Computed values

With r2SCAN with a full core hole, we obtain for an O atom (neighbours In at 2.09 Å (which has 6 O), In at 2.13 Å (5 O), In at 2.13 Å (5 O)) in amorphous In-Ga mixed oxide with a molar In-to-Ga ratio of 3:1 (defect-free melt-quenched model 1, after rearrangement to a lower-energy configuration, 1 eV broadening, energies calibrated against the measured peak of ZnO) (remark: not checked against measurements; a learned potential made the glass) an O K-edge XANES peak height (absolute cross section, peak 1 of 3) of 0.89 Mb, an absolute height of the 2nd of 3 peaks in the oxygen K-edge absorption spectrum of 0.88 Mb and a σ_peak (O K-edge XAS, peak 3 of 3) of 0.41 Mb. With r2SCAN (VASP), we obtain for alpha-Ti in P63/mmc (remark: not checked against measurements; the lattice has imaginary phonons at 295 K in one or more functionals) a combined area of the spin-up and spin-down Fermi surfaces of 25.4 Å⁻², a ⟨v_F⟩ of 3.75 ×10⁵ m/s and a N(E_F) of 0.774 states/(eV atom). Calculations on Mo on Ti's site in TiN in Fm-3m with RPBE on r2SCAN geometries (remark: not checked against measurements) yield a dissolution energy of Mo with elemental bulk Mo and Ti as reference states of 2.95 eV. Calculations on melt-quenched TaN thin film on bcc Mo(211) (layer areal density 44 atoms/nm², average of 2 samples, 146 Å² in-plane cell) with DFT (r2SCAN) (remark: a learned potential made the layer) yield a d(Mo–N), mean over bonds between added atoms and substrate of 2.19 Å and a d(Mo–Ta), mean over bonds between added atoms and substrate of 3.00 Å. Calculations on a single N-for-O substitution in a low-density model of amorphous InGaZnO4 at 4.75 g/cm³ (charge +1, as N bonded to an O, with O bonded to Zn at 2.01 Å, In at 2.29 Å, Zn at 2.48 Å, and N bonded to Zn at 1.94 Å, In at 2.16 Å, In at 2.40 Å) with DFT (r2SCAN) (remark: a learned potential made the glass) yield an O-N bond length of 1.536 Å, a highest harmonic wavenumber of the defect with the host atoms frozen of 716 cm⁻¹, a Bader charge of that O of -0.88 e and a Bader charge of that N of -0.84 e. With DD-r2SCAN, we obtain for a nearest-neighbor C_{i}–In_{Si} pair in Si (most stable configuration of each charge state) an Ω_rel at q = 0 of 19.2 Å³, a (dE_f/dε_∥)_min over orientations, (001) biaxial strain, tension positive, q = 0 of -227 meV/%, a biaxial strain coefficient of the defect formation energy ((001) plane, tensile positive), highest value over all orientations, charge state 0 of 3 meV/%, a strain sensitivity of the defect formation energy under [110] uniaxial tensile stress, signed minimum over orientations (q = 0) of -147 meV/% and a strain sensitivity of the defect formation energy under [110] uniaxial tensile stress, signed maximum over orientations (q = 0) of 66 meV/%. Calculations on the gas-phase ion-pair formation e⁻ + CdMe → Cd⁺ + CH3⁻ + e⁻ with CCSD(T)//ωB97X-D3(BJ) (remark: not checked against measurements) yield a thermochemical threshold at 0 K of 9.25 eV. With B2GP-PLYP-D3(BJ)//ωB97X-D3(BJ), we obtain for the gas-phase ion-pair formation e⁻ + GeCp2 → GeCp⁺ + Cp⁻ + e⁻ (remark: not checked against measurements) a thermochemical threshold at 0 K of 6.07 eV.